Simulation summary

Formula, Space group, System, Theory, Remark, Specific surface energy [J/m^2], experimental value
orthorhombic Nb2RhGa(1 1 0) surface, "Pmmm, no. 47", 4.6 Å thick layer, DFT (PBEsol), -, 1.95, -
rhombohedral Si3C(11-20) surface, "R3m, no. 160", 6.6 Å thick layer, DFT-LDA, doubtful: it includes the strain energy of another functional's geometry, 1.23, -
monoclinic ordered Ta0.5Nb0.5Al3(0 1 0) surface, "C2/m, no. 12", 5.7 Å thick layer, DFT (PBE), doubtful: it includes the strain energy of another functional's geometry, 2.10, -
wurtzite AlN, P63mc, "(10-10) surface, 8.1 Å film", SevenNet-l3i5+D3(BJ) (machine-learned potential), -, 2.58, -
ScGaO3, R3c, "(11-20) surface, 7.7 Å film", DFT (PBEsol), -, 1.37, -
CoNiAl2, P4/mmm, "(110) surface, 6.1 Å film", DFT-LDA, doubtful: it includes the strain energy of another functional's geometry, 2.20, -
NbCo2Al, P4/mmm, "(110) surface, 5.9 Å film", DFT (PBEsol), -, 2.49, -
rutile-type calcium bromide(0 0 1) surface, "P42/mnm, no. 136", 4.4 Å thick layer, DFT (r2SCAN), -, 0.25, -
hexagonal V2WC3(10-10) surface, "P-62c, no. 190", 12.8 Å thick layer, DFT (PBE), doubtful: it includes the strain energy of another functional's geometry, 2.95, -
beta-tin nitride(0001) surface, -, 6.9 Å thick layer, DFT (PBEsol), -, 1.38, -
InTe, Fm-3m, "(001) surface, 12.3 Å film", DFT (PBEsol), doubtful, 0.26, -
NbSiAs, P4/nmm, "(100) surface, 10.4 Å film", DFT (PBE), doubtful: it includes the strain energy of another functional's geometry, 1.89, -
trigonal ordered HgS0.5Se0.5(11-20) surface, "P3m1, no. 156", 8.5 Å thick layer, DFT (PBE), doubtful: it includes the strain energy of another functional's geometry, 0.16, -
hexagonal LiCuS(11-20) surface, "P63/mmc, no. 194", 9.7 Å thick layer, DFT (PBE), -, 0.46, -
trigonal cadmium germanium nitride(11-20) surface, "P3m1, no. 156", 6.6 Å thick layer, DFT (PBE), doubtful: it includes the strain energy of another functional's geometry, 0.53, -
tetragonal ordered Sn0.5Ge0.5Te(1 1 0) surface, "P4/mmm, no. 123", 6.1 Å thick layer, DFT (r2SCAN), doubtful: it includes the strain energy of another functional's geometry, 0.12, -
tetragonal ordered Sc0.5In0.5N(1 1 0) surface, "P4/mmm, no. 123", 11.4 Å thick layer, DFT (PBEsol), -, 1.04, -
monoclinic ordered Rb0.5K0.5Re2As2(0 1 0) surface, "C2/m, no. 12", 4.0 Å thick layer, DFT-LDA, -, 1.37, -
monoclinic Mo6C5(1 1 0) surface, "C2/m, no. 12", 8.8 Å thick layer, DFT (r2SCAN), -, 1.81, -
orthorhombic CoNiSi2(1 0 0) surface, "Pmn21, no. 31", 4.8 Å thick layer, PET-OMAD-S (machine-learned potential), -, 2.27, -
rhombohedral alumina(11-20) surface, "R3m, no. 160", 7.5 Å thick layer, DFT (PBEsol), -, 1.67, Al2O3 (phase not stated): mean surface energy = 0.905 J/m² (face)
RuPd2NiGe2, P4/nmm, "(100) surface, 3.6 Å film", SevenNet-0 (machine-learned potential), -, 1.42, -
L11 PtCu(10-10) surface, "R-3m, no. 166", 5.5 Å thick layer, DFT (PBE), -, 1.76, -
orthorhombic ordered PdGe0.5Si0.5(1 0 0) surface, "Pmn21, no. 31", 5.2 Å thick layer, revPBE, doubtful: it includes the strain energy of another functional's geometry, 1.07, -